Calculated properties

According to PBEsol, Ir₈Ge (space group I4/mmm) (+1% (110) biaxial strain) has a density of states within about 0.2 eV of the Fermi level of 1.164 states/eV per atom, an energy relative to the unstrained cell of 3.148 meV/atom and a mean in-plane stress, positive in tension of 3.733 GPa. According to SCAN, TaZrSc₂N₄ (space group P2/m) (+2.25% strain applied along the [001] axis) has a density of states within about 0.2 eV of the Fermi level of 0.266 states/eV per atom. According to rev-vdW-DF2, PtSn₂Se₆ (space group C2/m) (+2% (001) biaxial strain) has a density of states within about 0.2 eV of the Fermi level of 0.038 states/eV per atom, an energy relative to the unstrained cell of 3.922 meV/atom and a mean in-plane stress, positive in tension of 1.270 GPa. At the rev-vdW-DF2 level, Hf₃S₂Se₂Te₂ (space group P3m1) shows a density of states within about 0.2 eV of the Fermi level of 0.244 states/eV per atom. According to WC, Ca2Ni2Cu (space group Immm) has a density of states within about 0.2 eV of the Fermi level of 0.494 states/eV per atom. At the r²SCAN level, Sn2Si7C (space group R3m) shows a density of states within about 0.2 eV of the Fermi level of 0.096 states/eV per atom. At the r²SCAN level, Bi₃Se₂S₂ (space group C2/m) shows a density of states within about 0.2 eV of the Fermi level of 0.369 states/eV per atom. According to r²SCAN, Co₇Mo (space group P6̄m2) (remark: doubtful) has a density of states within about 0.2 eV of the Fermi level of 1.061 states/eV per atom, a spin polarisation near the Fermi level of -27.31 %, a shear modulus (Hill average) of 83.88 GPa, a Young's modulus (Hill average) of 221.6 GPa, an elastic constant C11 of 359.7 GPa and an elastic constant C12 of 204.3 GPa. At the LDA level, Sc₄GaC₂Bi (space group P6̄m2) shows a density of states within about 0.2 eV of the Fermi level of 0.382 states/eV per atom. At the PBEsol+SOC level, SnCu₃ (space group I4/mmm) shows a density of states within about 0.2 eV of the Fermi level of 0.245 states/eV per atom and a mean Fermi velocity of 9.514 10⁵ m/s. According to r²SCAN, AgCrSc₂ (space group P4/mmm) has a density of states within about 0.2 eV of the Fermi level of 0.821 states/eV per atom, a mean Fermi velocity of 2.897 10⁵ m/s, a spin polarisation near the Fermi level of -35.58 % and a largest spin moment on one atom of 2.616 μB. At the v2-sregTM level, Cu₂Pd₄YSi (space group R3̄m) (-0.75% (0001) biaxial strain) shows a density of states within about 0.2 eV of the Fermi level of 0.466 states/eV per atom.